## LaAuZn2In (I-4m2)
HSE results
computed energy band gap: 0.0 eV

## AuCu (I4_1/amd), (101) facet, 10.3 Å film
r2SCAN+D3(BJ)-ATM results
computed energy band gap: 0.0 eV